First-principles data

1. dissociation of adsorbed SiBrI2 into adsorbed SiI2 and Br on Si/Ti-terminated C54 TiSi2(131) (a < b < c setting): rev-vdW-DF2 TS Br···Si distance (bond cleavage) 2.88 Å, magnitude of the TS imaginary frequency with the slab atoms held fixed 66 cm-1, q_ads(TS), net Bader charge -0.84 e, zero-point energy correction to the forward activation energy -0.01 eV